Calculated properties

We ran DFT (PBEsol) on HfTi2CN2 (I4mm) (under biaxial strain of +2.4% in the (001) plane) and found that its near-Fermi-level density of states (DOS, window half-width ≈ 0.2 eV) is 0.356 states/eV per atom, its total energy per atom referenced to zero strain is 23.12 meV atom⁻¹ and its direction-averaged in-plane stress σip (positive for tension) is 14.35 GPa.

We ran DFT (PBE) on NiPd3Ge2Si2 (Pm) (under uniaxial strain of +1.5% in the [100] direction) and found that its near-Fermi-level density of states (DOS, window half-width ≈ 0.2 eV) is 0.323 states/eV per atom, its total energy per atom referenced to zero strain is 1.544 meV atom⁻¹ and its uniaxial stress (tension positive) is 1.761 GPa.